Computed values

filled skutterudite LaFe4Sb12 | DFT-PBE | largest atomic spin magnetic moment: 0.444 μ_B
O2 V1 (space group Pnma) | MS2 | largest atomic spin magnetic moment: 1.090 μ_B
Cl4 Mn1 Na2(010) (space group Pbam), 5.9 Å thick | BLYP | largest atomic spin magnetic moment: 4.473 μ_B
Gd2 O2 Se1(10-11) (space group P-3m1), 6.0 Å thick | DFT-PBEsol | largest atomic spin magnetic moment: 6.756 μ_B